Computed values

HgGaAsS (R3m); r²SCAN (remark: without LO-TO splitting); highest phonon wavenumber at q = 0 (without LO–TO splitting): 323 cm^-1
Tl2LiAgThO4 (Cm); r²SCAN; minimum optical phonon frequency ω_min at the Γ point (imaginary modes negative): 43.38 cm^-1
Ag2HgGeTe2Se2 (C2); r²SCAN; mass density: 6.424 g/cm^3; avg. NN distance rNN: 2.555 Å; cell parameter a: 13.69 Å; lattice parameter b: 6.152 Å; lattice parameter c: 6.130 Å; conventional-cell β: 115.4 deg
Mn2FePb (F-43m, No. 216); HSE03 (remark: not the ground state); V/N: 19 Å³/atom